Li₂ZnBr₂I₂ (P1) was studied in HSE06 hybrid DFT, where its wavenumber of the lowest-lying optical phonon at the Brillouin zone centre (negative if imaginary) equals 47.39 cm⁻¹.